HSE06 on r2SCAN+rVV10 geometries run on vacuum-separated Hf0.5Zr0.5O2 (101) slab containing 8 cation planes and constructed from the non-centrosymmetric orthorhombic structure (space group Pca2_1), polar axis c, Hf and Zr in alternate planes, at -1.5% biaxial strain, with 1 × (OH⁻ added on the positive face and H⁺ added on the negative face) per 36 Å² cell (remark: not checked against measurements; sensitive to the arrangement of H; the k-mesh can miss a band edge) finished: ionisation energy (polarization's positive face) = 6.94 eV, ionisation energy (polarization's negative face) = 6.84 eV, electron affinity (polarization's positive face) = 1.51 eV, electron affinity (polarization's negative face) = 1.41 eV, calculated band gap (counting any surface states) = 5.43 eV
HSE06 (relaxed in HSE06) run on molecule of N2 occupying an interstice of the amorphous Ga2O3 network, at the edge of a void, where it stays intact as N2 at net charge 0, neither N attached to a metal, electron chemical potential at the CBM, N2 gas reservoir (remark: a learned potential made the glass; not checked against measurements; without dispersion; one site in one model) finished: formation energy (charge 0) = 0.79 eV
RPBE//r2SCAN+rVV10 run on rearranged amorphous SiO2 surface with free OH at an adsorbed HCl coverage of 0.7 nm⁻², removal of one surface atom as H2O(g), 1.45 nm² slab cell (remark: not checked against measurements; a rebuilt layer, which a real surface needn't reach; an upper bound; one patch of a glass that a learned potential made) finished: removal energy (at the easiest site found, with any ligands taken from the surface) = 3.78 eV
RPBE-D3//r2SCAN+rVV10 run on adsorbed O3 on β-Si3N4(0001) with surface densities of 6.0 nm⁻² NH2 and 6.0 nm⁻² NH, undissociated, 0.67 molecules/nm² (remark: not checked against measurements; the gap nearly closes, so it's sensitive to the cell and method; at best metastable, as a reacted form is lower in r2SCAN+rVV10) finished: adsorption energy (negative if bound) = -0.62 eV
DFT-r2SCAN run on Si [Fd-3m, no. 227], ordered Ge-for-Si substitution (1 per 2 Si sites), cell formula SiGe, SG F-43m, charge 0, shear plane (111), shear direction [11-2], other σij = 0 finished: shortest Si-Ge distance (among the unstrained crystal's neighbours, at the highest stress) = 2.38 Å, longest Si-Ge distance (among the unstrained crystal's neighbours, at the highest stress) = 2.46 Å
one-shot HSE06 on r2SCAN+rVV10 orbitals and geometries run on a free-standing (100) film of 6 cation layers cut from brookite (Pbca) TiO2, indexed on a 9.2 × 5.4 × 5.1 Å cell, with 1 × (O replaced by NH) on each face per 28 Å² cell (remark: not checked against measurements; sensitive to the arrangement of H; one-shot gaps come out too wide in this compound; the k-mesh can miss a band edge) finished: electron affinity (mean of both faces) = 3.49 eV, calculated band gap (counting any surface states) = 3.54 eV
ωB97M(2)//PBE0-D3(BJ) run on the gas-phase reaction Pb(NMe2)2 → PbH(NMe2) + MeN=CH2 (remark: not checked against measurements) finished: reaction enthalpy at 298 K = 108.9 kJ/mol
rev-vdW-DF2 run on adsorbed cyclic CH2CH2CHCHCH on the NiSi(111) surface exposing both Ni and Si finished: shortest bond from adsorbate C to surface Si = 1.93 Å, longest C-C bond length within the adsorbate = 1.55 Å
r2SCAN with spin–orbit coupling run on Ti3Pt5 [Ibam], r2SCAN structure, axes a < c < b finished: ballistic conductance per area (across the (111) plane) = 0.332 ×10¹⁵ S/m²
DFT-r2SCAN run on trivalent silicon center bonded to one Si and two O atoms near the interface in SiO2-covered Si0.75Ge0.25(110) strained to match Si, 1.4 Å into the amorphous SiO2 from interface 1, total charge -1, reaction: Si-H + H in a bond of the channel → bare Si + H2 (remark: one path at one site in one model; the bonds that change differ from those named; the same calculation in HSE06 missed its lab check) finished: forward barrier = 2.08 eV
r2SCAN+rVV10 run on isolated Cu adatom on Ru(0001) whose top layer contains Sb at a fraction of 1/4 (remark: this method missed its lab check on metal adatoms; the slab's magnetism may be an artefact; the added element's arrangement is assumed) finished: adsorption energy from the free atom (negative if bound) = -3.210 eV
binary-encounter-Bethe (BEB) theory on Hartree-Fock orbitals with an ωB97M-V threshold run on gaseous Fe(C4H6), name: (butadiene)iron (remark: not checked against measurements; its ionization threshold is unsure; Hartree-Fock's electronic state may differ from DFT's) finished: total electron-impact ionization cross section at 50 eV = 12.5 Å², total electron-impact ionization cross section at 70 eV = 13.0 Å², total electron-impact ionization cross section at 100 eV = 12.7 Å², total electron-impact ionization cross section at 200 eV = 10.2 Å², total electron-impact ionization cross section at 500 eV = 6.19 Å², total electron-impact ionization cross section at 1000 eV = 3.82 Å²